crystal, space group, case, theory, result
tetragonal Be2Si2C3, "I-4m2, no. 119", -, r²SCAN, crystallographic density Dx 2.98 g cm⁻³; energy relative to the most stable decomposition products 174 meV per atom; E_coh per atom 5.80 eV/atom
Ca3N2, C2/m, temperature: 300, r²SCAN, "maximum directional lattice thermal conductivity at 300 K from the Boltzmann transport equation with r2SCAN 3.57 W/(m·K); κL (avg., isotopically pure, 300 K, r2SCAN-BTE) 2.98 W/(m·K); fractional four-phonon contribution to the inverse lifetime of heat-carrying phonons at 300 K from Boltzmann transport theory at the r2SCAN level 14.2 %; r2SCAN BTE mean free path Λ50 at 50% thermal conductivity accumulation at 300 K 6.2 nm; aa component of the lattice thermal conductivity tensor at 300 K (BTE with r2SCAN force constants) 3.00 W/(m·K); phonon thermal conductivity along b at 300 K from r²SCAN Boltzmann transport calculations 3.57 W/(m·K)"